DFT results

CaAs9 [R-3m] / DFT-r2SCAN / calculated band gap 0.00 eV
L-Mg2NF / DFT-HSE06 / calculated band gap 3.63 eV
LiTi6Nb3O20 [Cmm2] / DFT-HSE06 / calculated band gap 3.42 eV
LiLa2SbO6 [R-3] / DFT-r2SCAN / calculated band gap 4.96 eV